Calculated properties

formula & space group & functional & volume [Å³ per atom] \\
\hline
MgSiPSb & I2$_1$2$_1$2$_1$ & DFT (PBEsol) & 24.8 \\